According to GGA-PBEsol, BaP₂Zn₂ (No. 164) has a shear modulus (Hill average) of 40.75 GPa, a Young's modulus (Hill average) of 101.6 GPa, an elastic constant C11 of 130.2 GPa, an elastic constant C12 of 29.89 GPa and an elastic constant C13 of 36.03 GPa.

According to SevenNet-0 (machine-learned potential), W5Rh (P4/mmm) has a shear modulus (Hill average) of 41.48 GPa, a Young's modulus (Hill average) of 119.5 GPa, an elastic constant C11 of 392.6 GPa, an elastic constant C12 of 337.8 GPa, an elastic constant C13 of 309.5 GPa and an elastic constant C33 of 359.8 GPa.

At the MACE-MPA-0 (machine-learned potential) level, Sn4CSi3 (Amm2) shows a shear modulus (Hill average) of 24.46 GPa, a Young's modulus (Hill average) of 65.22 GPa, a Poisson's ratio (Hill average) of 0.333, a Vickers hardness (empirical estimate) of 3.693 GPa, a longitudinal speed of sound in a polycrystal of 4.506 km/s and a transverse speed of sound in a polycrystal of 2.253 km/s.

According to r²SCAN+rVV10, Cl₄OTe (No. 87) has a shear modulus (Hill average) of 15.79 GPa, a Young's modulus (Hill average) of 39.04 GPa and a Poisson's ratio (Hill average) of 0.237.

According to PET-OMAD-S (machine-learned potential), As₃AuCa₂Cu₄ (No. 115) has a shear modulus (Hill average) of 21.55 GPa, a Young's modulus (Hill average) of 59.66 GPa, an elastic constant C11 of 119.9 GPa, an elastic constant C12 of 50.04 GPa, an elastic constant C13 of 76.20 GPa and an elastic constant C33 of 148.1 GPa.

According to PET-OMat-S (machine-learned potential), CaCl₆Hf (No. 148) has a shear modulus (Hill average) of 10.71 GPa, a Young's modulus (Hill average) of 25.11 GPa, an elastic constant C11 of 24.42 GPa, an elastic constant C12 of 0.27 GPa, an elastic constant C13 of 10.03 GPa and an elastic constant C33 of 31.56 GPa.

According to GGA-PBEsol, Lu2Zr2S7 (Fd-3m) (on the lattice of La2Zr2S7) has a shear modulus (Hill average) of 22.88 GPa, a Young's modulus (Hill average) of 61.06 GPa, an elastic constant C11 of 115.8 GPa, an elastic constant C12 of 34.32 GPa and an elastic constant C44 of 15.24 GPa.

At the PET-OMat-S (machine-learned potential) level, AuNi₉Sn₂ (No. 123) shows a shear modulus (Hill average) of 65.37 GPa, a Young's modulus (Hill average) of 173.6 GPa, an elastic constant C11 of 223.6 GPa, an elastic constant C12 of 141.6 GPa, an elastic constant C13 of 139.0 GPa and an elastic constant C33 of 225.4 GPa.

According to EAM (force field), Al₂Ni₃PdZr₂ (No. 156) has a shear modulus (Hill average) of 19.55 GPa, a Young's modulus (Hill average) of 55.49 GPa, an elastic constant C11 of 132.0 GPa, an elastic constant C12 of 115.4 GPa, an elastic constant C13 of 88.15 GPa and an elastic constant C33 of 188.6 GPa.

According to GFN1-xTB (tight binding), ZrSi5N8 (F-43m) has a shear modulus (Hill average) of 98.90 GPa, a Young's modulus (Hill average) of 257.2 GPa, an elastic constant C11 of 330.4 GPa, an elastic constant C12 of 156.7 GPa and an elastic constant C44 of 107.8 GPa.

At the PET-OMAD-S (machine-learned potential) level, Ti3Mo5 (Imm2) shows a shear modulus (Hill average) of 44.52 GPa, a Young's modulus (Hill average) of 123.5 GPa, a Poisson's ratio (Hill average) of 0.388, a longitudinal speed of sound in a polycrystal of 5.361 km/s, a transverse speed of sound in a polycrystal of 2.298 km/s and an elastic Debye temperature of 311.1 K.

According to PET-OMat-S (machine-learned potential), O₈SbTi₃Zn₂ (No. 166) has a shear modulus (Hill average) of 56.86 GPa, a Young's modulus (Hill average) of 148.7 GPa, an elastic constant C11 of 182.7 GPa, an elastic constant C12 of 80.94 GPa, an elastic constant C13 of 96.56 GPa and an elastic constant C33 of 271.9 GPa.

According to PET-OMat-S (machine-learned potential), Cu₂Se₅Sr₂Ti (No. 12) has a shear modulus (Hill average) of 23.41 GPa, a Young's modulus (Hill average) of 60.25 GPa, a Poisson's ratio (Hill average) of 0.287, a longitudinal speed of sound in a polycrystal of 3.835 km/s, a transverse speed of sound in a polycrystal of 2.097 km/s and an elastic Debye temperature of 244.0 K.

At the GGA-PBEsol level, Co₄PbSc₅ (No. 123) shows a shear modulus (Hill average) of 40.84 GPa, a Young's modulus (Hill average) of 107.2 GPa, an elastic constant C11 of 189.2 GPa, an elastic constant C12 of 63.98 GPa, an elastic constant C13 of 53.93 GPa and an elastic constant C33 of 144.0 GPa.

At the PET-OMat-S (machine-learned potential) level, Cd₃Fe₄Ge (No. 123) shows a shear modulus (Hill average) of 34.97 GPa, a Young's modulus (Hill average) of 90.83 GPa, an elastic constant C11 of 120.5 GPa, an elastic constant C12 of 36.19 GPa, an elastic constant C13 of 67.08 GPa and an elastic constant C33 of 96.19 GPa.

At the MACE-MPA-0 (machine-learned potential) level, CaO₁₀Si₄Sr (No. 1) (remark: doubtful) shows a shear modulus (Hill average) of 68.22 GPa, a Young's modulus (Hill average) of 180.2 GPa, a Poisson's ratio (Hill average) of 0.321, a longitudinal speed of sound in a polycrystal of 8.146 km/s, a transverse speed of sound in a polycrystal of 4.187 km/s and an elastic Debye temperature of 634.1 K.

According to MACE-MPA-0 (machine-learned potential), Mg2HgZnS4 (P3m1) has a shear modulus (Hill average) of 20.10 GPa, a Young's modulus (Hill average) of 53.86 GPa, an elastic constant C11 of 83.95 GPa, an elastic constant C12 of 45.15 GPa, an elastic constant C13 of 37.98 GPa and an elastic constant C33 of 94.43 GPa.

According to PET-OMat-S (machine-learned potential), Hf3Nb3Pt2 (Pmm2) has a shear modulus (Hill average) of 68.63 GPa, a Young's modulus (Hill average) of 181.2 GPa, a Poisson's ratio (Hill average) of 0.320, a longitudinal speed of sound in a polycrystal of 4.392 km/s, a transverse speed of sound in a polycrystal of 2.260 km/s and an elastic Debye temperature of 284.4 K.

At the MACE-MPA-0 (machine-learned potential) level, Hf2PtNiGe2 (R3m) (on the lattice of Ti2PtNiGe2) shows a shear modulus (Hill average) of 73.77 GPa, a Young's modulus (Hill average) of 201.5 GPa, an elastic constant C11 of 342.3 GPa, an elastic constant C12 of 200.8 GPa, an elastic constant C13 of 196.0 GPa and an elastic constant C33 of 377.8 GPa.

According to GFN1-xTB (tight binding), ordered Sn₀.₁₂₅Si₀.₈₇₅ (No. 115) has a shear modulus (Hill average) of 38.53 GPa, a Young's modulus (Hill average) of 99.86 GPa, an elastic constant C11 of 139.7 GPa, an elastic constant C12 of 40.14 GPa, an elastic constant C13 of 63.04 GPa and an elastic constant C33 of 122.5 GPa.

At the GGA-PBEsol level, Cd₃STe₃Zn (No. 160) shows a shear modulus (Hill average) of 16.44 GPa, a Young's modulus (Hill average) of 44.12 GPa, an elastic constant C11 of 72.20 GPa, an elastic constant C12 of 34.18 GPa and an elastic constant C13 of 31.72 GPa.

According to r2SCAN meta-GGA, Au₂CrPt₉ (No. 123) (remark: doubtful) has a shear modulus (Hill average) of 61.97 GPa, a Young's modulus (Hill average) of 171.0 GPa, an elastic constant C11 of 298.9 GPa, an elastic constant C12 of 209.6 GPa, an elastic constant C13 of 205.0 GPa and an elastic constant C33 of 301.8 GPa.

At the GGA-PBEsol level, CaMnSb₂ (No. 129) shows a shear modulus (Hill average) of 12.73 GPa, a Young's modulus (Hill average) of 35.02 GPa, a largest spin moment on one atom of 3.439 μB and a Poisson's ratio (Hill average) of 0.376.

According to r2SCAN meta-GGA, AgAl₄Co₃ (No. 229) (remark: doubtful) has a shear modulus (Hill average) of 90.95 GPa, a Young's modulus (Hill average) of 227.3 GPa, an elastic constant C11 of 227.4 GPa, an elastic constant C12 of 113.2 GPa, an elastic constant C44 of 124.2 GPa and a Poisson's ratio (Hill average) of 0.250.